DFT results

Cs2Ac3SbTe4 in R-3m; r²SCAN+rVV10; net spin moment: 0.00 Bohr magnetons per atom
LaRh2Sb2 in P4/nmm; r2SCAN meta-GGA; net spin moment: 0.00 Bohr magnetons per atom
BiCuI4 in Imma; r²SCAN+rVV10; net spin moment: 0.00 Bohr magnetons per atom
K3TiS4 in Pmm2; r²SCAN+rVV10; net spin moment: 0.00 Bohr magnetons per atom
Re2Co21B6 in Fm-3m; r2SCAN meta-GGA (remark: the magnetic order is undecided); net spin moment: 0.82 Bohr magnetons per atom
CuBS2 in P-4m2; DFT (PBE); net spin moment: 0.00 Bohr magnetons per atom
ω-WB2; r2SCAN meta-GGA; net spin moment: 0.00 Bohr magnetons per atom
Rb2KAuSe2 in R3m; r²SCAN+rVV10; net spin moment: 0.00 Bohr magnetons per atom